First-principles data

PBEsol run on Cd4STe3 on GaSb (ε = +0%) with cation-first stacking finished: absolute strain in the barrier layer = 3.34 %
PBEsol run on AlGaAsSb on GaIn3As4 (ε = −1%) with cation-first stacking finished: absolute strain in the barrier layer = 0.325 %
PBEsol run on AlInAs2 on GaInAs2 (ε = +0.5%) with cation-first stacking finished: absolute strain in the barrier layer = 0.372 %
PBEsol run on ZnCdSe2 on GaInAs2 (ε = +0.25%) with cation-first stacking finished: absolute strain in the barrier layer = 0.524 %
PBEsol run on Ge7Sn on germanium strained by −1.2% finished: absolute strain in the barrier layer = 3.05 %
PBEsol run on anion-first Ga3InPAs3-on-Ga4As3Sb heterojunction at a strain of −1% finished: absolute strain in the barrier layer = 0.0562 %
PBEsol run on AlSb on Ga2AsSb (ε = +0%) with cation-first stacking finished: absolute strain in the barrier layer = 4.42 %
PBEsol run on Al3InAs2Sb2 on AlGa3Sb4 at +0% strain, cation first finished: absolute strain in the barrier layer = 1.84 %